{"compound": "V2Ni", "space_group": "I4/mcm", "method": "r²SCAN", "largest atomic moment [μB]": 0.74, "magnetisation [T]": 0.00, "size of the spin polarisation at Fermi level [%]": 0.0, "lead of parallel spins over the best other order [meV per magnetic atom]": -15}